Simulation summary

a 3-atom Sb cluster on bare TiN(111), ending in Ti, lowest form found, unreacted with the surface
functional: RPBE
remark: the same calculation in r2SCAN+rVV10 missed its lab check; the program warned about an electronic state; the slab's magnetism may be an artefact
cluster binding energy per atom vs. separated adatoms on the surface (positive = bound): 0.03 eV
adatom detachment energy (one atom, final state an isolated adatom): 0.08 eV

bond cleavage in Al(C₂H₅)₃* yielding Al(C₂H₅)₂* and C₂H₅* on the Al-terminated θ-CuAl₂(001) facet with a pre-existing Cl adlayer of 8.2 atoms per nm², in-plane cell area 1.46 nm²
functional: harmonic transition-state theory on r2SCAN+rVV10//rev-vdW-DF2
remark: the same calculation in rev-vdW-DF2 missed its lab check on clean surfaces' barriers; the surface itself rearranges; may be too fast, as any rise to the separated fragments isn't counted
log10 of the forward rate constant in s⁻¹ at 200 °C: 3.6
log10 of the forward rate constant in s⁻¹ at 300 °C: 5.0
log10 of the forward rate constant in s⁻¹ at 400 °C: 5.9

clean W(110) compared with amorphous SiO₂ with an OH density of 4.1 nm⁻², initial uptake of (cyclopentadienyl)trimethoxohafnium after the inhibitor acetylacetone (enol) (100 Pa; a full layer wherever it stays), P_prec = 10 Pa
functional: transition-state theory on rev-vdW-DF2//r2SCAN+rVV10 (no better than guessing on published processes)
remark: this method missed its lab check on sticking probabilities; first steps on ideal surfaces, not a film's selectivity; one patch of a glass that a learned potential made; the slab has a lower form; this approach missed its lab check on selectivity; uptake on W(110) is rough
base-10 logarithm of the uptake rate on W(110) relative to SiO₂ at 150 °C: -20.4
base-10 logarithm of the uptake rate on W(110) relative to SiO₂ at 250 °C: -18.3
base-10 logarithm of the uptake rate on W(110) relative to SiO₂ at 350 °C: -15.9

amorphous In-Ga-Zn oxide (In:Ga:Zn = 3:1:1), In atom (bonded to 6 O; 3.73 Å from the defect) at an O vacancy (charge 0; the missing O was bonded to 2 In and 2 Zn; nearest metals In at 1.8 Å, Zn at 2.0 Å, Zn at 2.1 Å, In at 2.4 Å and Zn at 3.2 Å)
functional: DFT-r2SCAN
remark: such values missed their lab check, which had only other elements; a learned potential made the glass
nuclear quadrupole interaction constant C_Q(¹¹⁵In): -267 MHz
electric field gradient asymmetry parameter: 0.48

CO/Mo(111), in-plane cell area 1.2 nm²
functional: optB88-vdW//rev-vdW-DF2
mean adsorption energy per adsorbate at 14.1 per nm² (negative values mean binding): -1.49 eV

bare Rh(111), C atom (bonded to H and 2 C, and to Rh of the surface; C-C 1.44 to 1.46 Å, C-surface Rh 2.20 Å) of intact adsorbed Ru(EtCp)2, coverage 1.01 per nm²
functional: PBEsol ΔSCF on r2SCAN+rVV10 geometries
remark: not checked against measurements; partly dissociated, with a bond stretched by over 18%
C 1s core-level shift (CLS), vacuum-aligned by adding the adsorbate-free surface's work function, referenced to C bonded to H, 2 C and Ru in an isolated Ru(EtCp)2 molecule (heavy-neighbour distances 1.43, 1.43 and 2.18 Å): -0.58 eV

t-phase HfO₂ (P42/nmc) with 6.25% Al (cation-site basis) and 1.56% compensating O vacancies (O-site basis), film constrained in plane to the (001) net of the polar phase, biaxially strained by -1%, own lowest-energy orientation, alloy modeled by one Hf₃₀Al₂O₆₃ SQS
functional: DFT (LDA)
remark: not checked against measurements; the tetragonal cell is distorted, and is tetragonal only on average
ε∞ (mean): 5.05

O vacancy near the interface of SiO₂ on the polar faces of 4H-SiC, 3.5 Å into the amorphous SiO2 from interface 1, the Si face, (0001), of 4H-SiC against SiO2, total charge 0, reaction: Si-Si + H2 → Si-H + H-Si
functional: r2SCAN+rVV10
remark: one path at one site in one model; not checked against measurements
initial-state energy relative to the isolated neutral site and gas-phase H₂: 0.15 eV
apparent activation energy relative to the separated neutral site and gas-phase H₂: 1.85 eV
relative energy of the final state (zero: separated neutral site and H₂ gas molecule): -1.10 eV

gas-phase dissociative ionization e⁻ + RuCpMe → RuCp + CH3⁺ + 2 e⁻
functional: PBE0-D3(BJ)//ωB97X-D3(BJ)
remark: not checked against measurements
thermochemical threshold at 0 K: 12.87 eV

layered hexagonal Al₀.₆₇Sc₀.₃₃N (layers constrained to be planar) co-doped with 8.33% Ca on the cation sublattice and 8.33% O on the anion sublattice, no applied stress, one SQS realization with cell contents Al₂₈Sc₁₆Ca₄N₄₄O₄
functional: r2SCAN+rVV10
ECN(N): 4.4
mean N bond length: 2.026 angstrom
ECN(O): 3.7
mean O bond length: 2.055 angstrom

single CO₂ molecule on freestanding ML h-BN with one O-substituted nanopore (central N + 3 nearest neighbors removed, 6 edge atoms replaced), physisorbed
functional: r2SCAN+rVV10
calculated Γ-point energy gap Eg in a supercell with 68 sheet atoms: 5.35 eV

(101̄0) surface of fluorinated wurtzite-type ZnO, 11.9 F atoms/nm², reaction Zn* + F* + HCOOH(g) → Zn(HCOO)* + HF(g) at a top Zn atom (originally bonded to 4 F and 1 O), surface area of 1.34 nm² per cell
functional: HSE06-D3(BJ)//r2SCAN+rVV10
remark: not checked against measurements; the surface is metastable, as it has a lower form
reaction energy of the ligand's uptake: -0.21 eV